When the WO2(C2H3O2)2(OH)2²⁻ ion in water solution (octahedral, singlet, ligand bound by 2 carboxyl O; ligand, in any protonation state: acetate) is calculated with ωB97M-V/SMD//B3LYP-D4 with 12 explicit outer waters, the Σq_IAO(outer H2O) is -0.56 e.
We ran r2SCAN+rVV10 on rescaled rev-vdW-DF2 geometries on one B atom filling a single Ti vacancy 1.8 Å beneath the Si-terminated (111) facet of TiSi2 (C54) (c > b > a cell setting, B does not stay on the site when relaxed) (remark: the same calculation in rev-vdW-DF2 missed its lab check on pure metals; the clean surface is partly reconstructed; a host atom moved far off its site; metastable, as the impurity lies lower away from the site; reference state: metastable, as the impurity lies lower away from the site) and found that its E_segr from a like site at 4.7 Å depth to this site (negative if exothermic) is -0.77 eV.
When a Ga atom (with a share of the trapped electrons; neighbours O at 1.89, 1.91 and 1.96 Å; nearest metal Zn at 2.38 Å; 5.68 Å from the defect) at interstitial H (charge -1; as a hydroxyl; nearest metals Zn at 2.4 Å, Ga at 2.5 Å, Zn at 2.5 Å, Zn at 2.5 Å and Ga at 3.0 Å) in amorphous Ga-Zn-O with Ga:Zn = 1:2 is calculated with HSE06 ΔSCF on r2SCAN geometries (remark: not checked against measurements; a learned potential made the glass; metals trap two of the electrons, and in HSE06 such forms are almost never as stable as charge +1; without the cell's charged background, about 0.2 eV higher per unit of positive charge), the Ga 2p core-level shift (CLS) from the mean Ga binding energy in the pristine film is -1.06 eV.
We ran a collision-limit estimate on PBE0-D3(BJ) on the gas-phase reaction Co(dmae)2 → Co(dmae) + dmae (dmae: 2-dimethylaminoethoxo) (remark: not checked against measurements) and found that its log₁₀ of the upper-bound high-pressure-limit rate coefficient in s⁻¹ at 200 °C is -26.3, its log₁₀ of the upper-bound high-pressure-limit rate coefficient in s⁻¹ at 300 °C is -17.7 and its log₁₀ of the upper-bound high-pressure-limit rate coefficient in s⁻¹ at 400 °C is -11.8.
We ran ωB97X-D3(BJ) on the gas-phase complex formed between MoO2F2 and CH3OH prior to the addition step that gives MoO(CH3O)(OH)F2 (spin multiplicity 1) and found that its H-O internuclear distance for the bond broken in going from reactants to products is 0.97 angstrom, its MBO of the H–O bond that breaks in the reaction is 0.94, its Mo–O separation for the bond created by the reaction is 2.26 angstrom, its Mayer bond order for the molybdenum–oxygen bond established in the course of the reaction is 0.31, its H–O separation for the bond created by the reaction is 3.13 angstrom and its Mayer bond order for the hydrogen–oxygen bond established in the course of the reaction is 0.00.
We ran r2SCAN+rVV10 on the reaction Si2H6(g) + H* → Si2H5* + H2(g) (exchange with a surface group; the molecule's Si atom gives one of its own H atoms to the leaving group, and takes the surface's) at a surface Si atom on H-terminated Si(110) (slab model with a 1.25 nm² lateral cell) (remark: not checked against measurements) and found that its activation barrier from the adsorbed state is 2.11 eV, its ETS relative to separated reactants is 1.89 eV, its activation energy of the reverse reaction starting from the adsorbed products is 2.16 eV and its overall energy barrier including desorption (largest rise from any state to a later one) is 2.11 eV.
When Li on Zn's site next to Sn on In's site in InGaZnO4 (space group P2/m) (with its cations ordered, in its lowest form at each charge) is calculated with HSE06 (remark: the pair may not be bound; the supercell may bias an open shell's anisotropy; not checked against measurements), the thermodynamic transition level ε(+1/0) relative to the valence band maximum at a hydrostatic volumetric strain of -1.5% is 0.182 eV, the thermodynamic transition level ε(+1/0) relative to the valence band maximum at a hydrostatic volumetric strain of +1.5% is 0.292 eV, the ε(+1/0) − E_VBM at +2% biaxial (001) strain is 0.190 eV, the CTL (+1/0) referenced to the valence band edge at -1% strain, uniaxial loading along [100] is 0.242 eV and the CTL (+1/0) referenced to the valence band edge at +1% strain, uniaxial loading along [100] is 0.234 eV.
When an unsupported 6-cation-layer (100) slab cleaved from ferroelectric o-HfO2 (Pca21) (polar axis [001], HCl-covered surfaces (1 HCl/25 Å² each)) is calculated with LDA on r2SCAN+rVV10 geometries (remark: not checked against measurements; sensitive to the arrangement of H), the size of the vacuum-level shift from one face to the other is 0.00 eV.